{"formula": "TaLiN2", "sg": "No. 166", "xc": "DFT-r2SCAN", "volumetric mass density [g/cc]": 7.175, "avg. NN distance r_NN [angstrom]": 1.923, "a-axis length [angstrom]": 3.142, "c-axis lattice parameter [angstrom]": 17.53, "⟨d⟩ from the Li site to its 2 NNs [angstrom]": 1.864}